Computed values

formula & symmetry & system & method & remark & overall reaction energy per removed atom [eV] \\
\hline
GaF3(01-12) at its fivefold site & - & reaction Ga* + 3 F* + 2 CH4(g) → Ga vacancy + GaF(CH3)2(g) + 2 HF(g) at a top Ga atom (originally bonded to 5 F), 2.01 nm² cell & r2SCAN+rVV10 & this method missed its lab check on which materials etch & 6.38 \\
(0001) surface of LaF$_3$ & - & reaction La* + 3 F* + N2H4(g) → La vacancy + LaF3(N2H4)(g) at a top La atom (originally bonded to 9 F), 1.33 nm^2 surface supercell & RPBE//r2SCAN+rVV10 & not checked against measurements & 2.30 \\
HfO$_2$ bulk phase & P21/c & etch reaction HfO2(s) + 4 Hhfac(g) → Hf(hfac)4(g) + 2 H2O(g) & HSE06-D3(BJ)//r2SCAN+rVV10 & only r2SCAN+rVV10 has a lab check's verdict & -0.27 \\
a-HfO$_2$ with an areal fluorine density of 6.7×10¹⁴ cm⁻² & - & reaction Hf* + 4 F* + Al(CH3)3(g) → Hf vacancy + HfF3(CH3)(g) + AlF(CH3)2(g) at a top Hf atom (originally bonded to 5 F and 1 O), 1.19 nm^2 surface supercell & rev-vdW-DF2//r2SCAN+rVV10 & r2SCAN+rVV10 missed its lab check on which materials etch; one patch of a glass that a learned potential made; the surface is metastable, as it has a lower form & 3.51 \\
(100) surface of β-ZrF$_4$ & - & reaction Zr* + 4 F* + 3 C2H6(g) → Zr vacancy + ZrF(C2H5)3(g) + 3 HF(g) at a top Zr atom (originally bonded to 6 F), 1.54 nm^2 surface supercell & RPBE//r2SCAN+rVV10 & r2SCAN+rVV10 missed its lab check on which materials etch & 8.33 \\
α-AlF$_3$(01$\bar{1}$2) with a single AlF$_3$ ad-unit & - & reaction Al* + 3 F* + 3 HNMe2(g) → Al(NMe2)3(g) + 3 HF(g) at the added Al atom (originally bonded to 5 F), 1.92 nm^2 surface supercell & HSE06-D3(BJ)//r2SCAN+rVV10 & r2SCAN+rVV10 missed its lab check on which materials etch & 6.17 \\
fluorinated beta-Ga$_2$O$_3$(010), 11.6 F/nm² & - & reaction Ga* + 3 F* + 2 NH3(g) → Ga vacancy + GaF3(NH3)2(g) at a top Ga atom (originally bonded to 3 F and 2 O), 1.37 nm^2 surface supercell & r2SCAN+rVV10 & not checked against measurements; the surface is metastable, as it has a lower form & 2.22 \\
bare bixbyite-type In$_2$O$_3$(111) & - & reaction In* + 3 HCl(g) + CO(g) → In vacancy holding 3 H + InCl3(CO)(g) at a top In atom (originally bonded to 5 O), 1.78 nm^2 surface supercell & RPBE//r2SCAN+rVV10 & not checked against measurements; the last uptake includes an O atom's return to its site & -1.70 \\
amorphous Al2O3 with 7.2 F per nm² & - & reaction Al* + 3 F* + HCOOH(g) → Al vacancy + AlF2(HCOO)(g) + HF(g) at a top Al atom (originally bonded to 2 O and 2 F), 1.11 nm² cell & ωB97M-V//r2SCAN+rVV10 & r2SCAN+rVV10 missed its lab check on which materials etch; one patch of a glass that a learned potential made; the surface is metastable, as it has a lower form & 2.82 \\
AlOF in amorphous form & - & reaction Al* + 3 F* + H2(g) → Al vacancy + AlHF2(g) + HF(g) at a top Al atom (originally bonded to 4 F and 2 O), reconstructed surface, 1.39 nm² cell & ωB97M-V//r2SCAN+rVV10 & r2SCAN+rVV10 missed its lab check on which materials etch; one site of one small amorphous model & 6.91 \\
(111) surface of β-PbF$_2$ & - & reaction Pb* + 2 F* + Hhfac(g) → Pb vacancy + PbF(hfac)(g) + HF(g) at a top Pb atom (originally bonded to 7 F), 1.35 nm^2 surface supercell & RPBE//r2SCAN+rVV10 & r2SCAN+rVV10 missed its lab check on which materials etch; the vacancy's form may be peculiar to r2SCAN+rVV10 & 2.69 \\
InF$_3$ bulk phase & R-3c & etch reaction InF3(s) + 2 HI(g) → InFI2(g) + 2 HF(g) & rev-vdW-DF2//r2SCAN+rVV10 & only r2SCAN+rVV10 has a lab check's verdict & 1.01 \\